DFT results

RbUSe2 [P63/mmc] was studied in HSE06, where its calculated band gap equals 0.8 eV.

Within r2SCAN, ZrCo [Pnma] is found to have a resistivity times mean free path along worst axis of 28.1 ×10⁻¹⁶ Ω m².